DFT results

We ran HSE on a neutral Mg vacancy in RbMg4Bi3 (P4/mmm) (32-atom cell) and found that its computed widest DOS gap near the Fermi level E_F is 0.666 eV and its computed energy separation between the highest filled and lowest empty states is 0.000 eV.
When a (110)-oriented tetragonal WCo3Al2 surface (P4/mmm) (5.8 Å thick film) is calculated with r²SCAN, the average DOS within approximately ±0.2 eV of the Fermi level is 0.839 states/eV per atom.